Compound; Space group; Case; Theory; Density of states within about 0.2 eV of the Fermi energy [states/eV per atom]
Nb2Mo5; C2/m; -; r2SCAN+SOC; 0.494
Ta4IrCu3; Pmmm; +1.5% uniaxial strain along [010]; rev-vdW-DF2; 0.748